First-principles data

We ran PBE+D3(BJ) on rhombohedral GaAlAsBi in R3m and found that its formation enthalpy is 0.0 eV atom⁻¹.